DFT results

CaNd2YSc4Te8 (space group C2/m), no spin
functional: DFT-r2SCAN
cell volume per atom: 28.3 Å^3/atom

Hf2TiPt3Zn3 (space group P6_3/mmc)
functional: DFT-r2SCAN
cell volume per atom: 16.0 Å^3/atom

LuScTe2Se2 (space group C2/c)
functional: DFT-r2SCAN
cell volume per atom: 27.3 Å^3/atom

Ta4ReRu (space group Cmmm)
functional: DFT-r2SCAN
cell volume per atom: 16.6 Å^3/atom